First-principles data

Within r²SCANh, monoclinic Ba2BiTaO6 is found to have a net spin moment of 0.0 μB/atom.
Ag1 I1 O6 Pb2 (Pa-3, No. 205) was studied in r²SCAN+U, where its net spin moment equals 0.0 μB/atom.